Compound	Symmetry	Functional	Result
Rb₆Au₂I₃Cl	No. 12	r2SCAN+rVV10	n(Cl 3p) per atom summed over filled states 5.8; VBM-referenced center of mass of the occupied Cl 3p partial DOS -1.79 eV
Zr₅Ni₂Sb	No. 140	r2SCAN	n(Zr 4d) per atom summed over filled states 3.1; occupied Zr 4d band center relative to the Fermi level -1.82 eV; n(Ni 3d) per atom summed over filled states 8.7; occupied Ni 3d band center relative to the Fermi level -2.45 eV; n(Sb 5s) per atom summed over filled states 1.5; occupied Sb 5s band center relative to the Fermi level -10.32 eV
Sc₃Ni₆P₅	No. 59	r2SCAN	n(Sc 3d) per atom summed over filled states 2.0; occupied Sc 3d band center relative to the Fermi level -2.72 eV; n(Ni 3d) per atom summed over filled states 8.9; occupied Ni 3d band center relative to the Fermi level -2.53 eV; n(P 3p) per atom summed over filled states 3.9; occupied P 3p band center relative to the Fermi level -4.83 eV
LaTiO3Br	C2/m	r2SCAN	n(O 2p) per atom summed over filled states 4.8; VBM-referenced center of mass of the occupied O 2p partial DOS -1.83 eV; n(Br 4p) per atom summed over filled states 5.4; VBM-referenced center of mass of the occupied Br 4p partial DOS -1.11 eV
RbAgCu₂Br₄	No. 23	r2SCAN+rVV10	n(Br 4p) per atom summed over filled states 5.6; VBM-referenced center of mass of the occupied Br 4p partial DOS -3.43 eV
C₉H₁₅F₃O₃	No. 173	r2SCAN+rVV10	n(F 2p) per atom summed over filled states 5.4; VBM-referenced center of mass of the occupied F 2p partial DOS -4.66 eV
CaLaNi₆Pd₂B₂	No. 191	r2SCAN	n(La 5d) per atom summed over filled states 2.4; occupied La 5d band center relative to the Fermi level -3.60 eV; n(La 4f) per atom summed over filled states 0.3; occupied La 4f band center relative to the Fermi level -2.41 eV; n(Ni 3d) per atom summed over filled states 8.8; occupied Ni 3d band center relative to the Fermi level -2.10 eV
K₄Pu₃HfTe₈	No. 166	r2SCAN+rVV10	n(K 3p) per atom summed over filled states 6.0; occupied K 3p band center relative to the Fermi level -15.08 eV; n(Pu 6d) per atom summed over filled states 2.0; n(Pu 5f) per atom summed over filled states 5.5; occupied Pu 5f band center relative to the Fermi level -1.00 eV; n(Hf 5d) per atom summed over filled states 2.6
K3CdMn2F9	P-3m1	r2SCAN+U	n(K 3p) per atom summed over filled states 6.0; VBM-referenced center of mass of the occupied K 3p partial DOS -12.90 eV; n(Cd 4d) per atom summed over filled states 9.9; VBM-referenced center of mass of the occupied Cd 4d partial DOS -7.05 eV; n(Mn 3d) per atom summed over filled states 5.1; VBM-referenced center of mass of the occupied Mn 3d partial DOS -1.68 eV
La₄In₅Ge₂	No. 10	r2SCAN	n(La 5d) per atom summed over filled states 2.1; occupied La 5d band center relative to the Fermi level -1.70 eV; n(La 4f) per atom summed over filled states 0.1; occupied La 4f band center relative to the Fermi level -1.37 eV; n(In 5s) per atom summed over filled states 1.1; occupied In 5s band center relative to the Fermi level -5.26 eV
La₃NiPt₂Sn₃	No. 189	r2SCAN	n(La 5d) per atom summed over filled states 2.2; occupied La 5d band center relative to the Fermi level -2.87 eV; n(La 4f) per atom summed over filled states 0.2; occupied La 4f band center relative to the Fermi level -2.20 eV; n(Ni 3d) per atom summed over filled states 8.9; occupied Ni 3d band center relative to the Fermi level -2.01 eV
C₃₈H₃₈O₄	No. 2	r2SCAN+rVV10	n(C 2p) per atom summed over filled states 2.8; VBM-referenced center of mass of the occupied C 2p partial DOS -4.70 eV; n(H 1s) per atom summed over filled states 0.7; VBM-referenced center of mass of the occupied H 1s partial DOS -5.45 eV; n(O 2p) per atom summed over filled states 4.7; VBM-referenced center of mass of the occupied O 2p partial DOS -4.18 eV
BiCuF₅	No. 15	r2SCAN+U	n(Bi 6s) per atom summed over filled states 1.9; VBM-referenced center of mass of the occupied Bi 6s partial DOS -7.17 eV; n(Bi 6p) per atom summed over filled states 0.9; VBM-referenced center of mass of the occupied Bi 6p partial DOS -4.23 eV; n(Cu 3d) per atom summed over filled states 9.1; VBM-referenced center of mass of the occupied Cu 3d partial DOS -2.77 eV
Sc₂Ir₅AlSi₂	No. 127	r2SCAN	n(Sc 3d) per atom summed over filled states 1.8; occupied Sc 3d band center relative to the Fermi level -2.97 eV; n(Ir 5d) per atom summed over filled states 8.1; occupied Ir 5d band center relative to the Fermi level -3.43 eV; n(Al 3p) per atom summed over filled states 2.3; occupied Al 3p band center relative to the Fermi level -4.05 eV
Y₃RuIn₃Si₂	No. 189	r2SCAN	n(In 5p) per atom summed over filled states 2.1; occupied In 5p band center relative to the Fermi level -3.20 eV; n(Si 3p) per atom summed over filled states 3.1; occupied Si 3p band center relative to the Fermi level -2.72 eV
Sc₆Mn₂Sb	No. 71	r2SCAN	n(Sc 3d) per atom summed over filled states 1.9; occupied Sc 3d band center relative to the Fermi level -1.22 eV; n(Mn 3d) per atom summed over filled states 5.7; occupied Mn 3d band center relative to the Fermi level -2.64 eV; n(Sb 5s) per atom summed over filled states 1.6; occupied Sb 5s band center relative to the Fermi level -10.16 eV